{"formula": "Sc4InAlN6", "sg": "Amm2", "xc": "HSE06 hybrid DFT", "a [angstrom]": 4.477, "unit cell dimension b [angstrom]": 4.469, "c lattice constant [angstrom]": 13.29, "density [g/cc]": 5.065, "average distance from each atom to its closest neighbor [angstrom]": 2.151}
{"formula": "La1 Mg1 Pd1 Si2", "sg": "I-4m2", "xc": "r2SCAN+rVV10", "average volume per atom [Å³ per atom]": 19.2}
{"formula": "MgY4Ga3", "sg": "P4/mmm", "xc": "HSE06 hybrid DFT", "remark": "doubtful: it includes the strain energy of another functional's geometry", "E_form [eV/atom]": -0.55}
{"formula": "AlSbO4", "sg": "P3121", "case": "on the lattice of AlAsO4", "xc": "r2SCAN meta-GGA", "calculated bandgap [eV]": 3.38}
{"formula": "O6 Sc1 Sr2 Ta1", "sg": "P4/mmm", "xc": "SOGGA", "remark": "doubtful", "orientationally averaged effective hole mass (harmonic average) [m0]": 0.756}
{"formula": "KLuSe2", "sg": "P-3m1", "xc": "PET-OMAD-S (machine-learned potential)", "E_form [eV/atom]": -1.55}
{"formula": "Co2AgSi2", "sg": "P4/mbm", "case": "on the lattice of Co2CuSi2", "xc": "r2SCAN meta-GGA", "basal-plane ρe-ph at room temperature [μΩ cm]": 10.38, "phonon contribution to the c-axis resistivity at room temperature [μΩ cm]": 9.998, "λ": 0.105, "300 K electron mean free path [nm]": 21.68}
{"formula": "Bi1 Cu1 O8 W2", "sg": "P1", "case": "under biaxial strain of +1% in the (001) plane, other dimensions fixed", "xc": "DFT (PBEsol)", "lowest optical phonon frequency at Γ (imaginary shown as negative) [1/cm]": 33.42, "average high-frequency dielectric constant": 6.532, "static refractive index n(0) averaged over directions": 2.556}
{"formula": "CaC2-type YC2", "case": "under biaxial strain of -2% in the (001) plane", "xc": "rev-vdW-DF2", "electronic density of states near the Fermi level (within about 0.2 eV) [states/eV per atom]": 0.254, "average vF [10⁵ m/s]": 9.358, "E_strained − E_unstrained [meV per atom]": 9.882, "avg. in-plane stress (+ = tension) [GPa]": -6.032}
{"formula": "Be1 Cd1 Hg1 S4 Zn1", "sg": "Pm", "xc": "r2SCAN meta-GGA", "lowest optical phonon frequency at Γ (imaginary shown as negative) [1/cm]": 31.86, "average high-frequency dielectric constant": 6.057, "static refractive index n(0) averaged over directions": 2.461}
{"formula": "Ba2 H6 Zn1", "sg": "P-3m1", "xc": "TM", "CBM effective mass [m0]": 0.38}
{"formula": "Sn1 V1", "sg": "Cmmm", "xc": "rev-vdW-DF2", "calculated bandgap [eV]": 0.00}